* HoIn3 (space group Pm-3m): r2SCAN lightness in the CIE L*a*b* color space 88, colour parameter a* -1, color parameter b* 2, C* value in CIELAB color space 3